Calculated properties

Crystal	Symmetry	Theory	Result
tetragonal Cs₄MoO₅	I4	r²SCAN	electronic permittivity 3.26; lowest optical vibration at Γ -59 cm⁻¹; highest vibration at Γ, with the longitudinal shift 819 cm⁻¹
cubic CaLaReH₆	F4̄3m	r2SCANh	calculated least direct gap 2.93 eV; density 6.07 g/cm³
rhombohedral graphitic C3N4	R3m	an independent-particle absorption spectrum (r2SCAN+rVV10, shifted to HSE06's gap)	birefringence at 589 nm 0.769; refractive index at 589 nm 2.19; calculated height of the onset of absorption above the band gap 0.55 eV
cubic K₂LiAlF₆	-	r²SCAN	magnetic moment 0.00 μB per atom
monoclinic CaAlNbO₅	C2/c	r2SCAN+rVV10	volume 12.4 Å³ per atom
hexagonal Sr₇Ag₃	P6₃mc	PBEsol	mean linear thermal expansion at 300 K in the full quasi-harmonic approximation by PBEsol 21.5 10⁻⁶/K; share of the other modes' expansion at 300 K that stiffening modes cancel, by PBEsol 0.0 %; adiabatic warming under pressure at 300 K by PBEsol 16.3 K/GPa
BaUO2Br6	P1	PBEsol	volume 32.4 Å³ per atom
trigonal YMgCCl	P3̄m1	HSE06+D3	calculated least direct gap 2.86 eV; density 3.74 g/cm³; energy above competing phases 38 meV/atom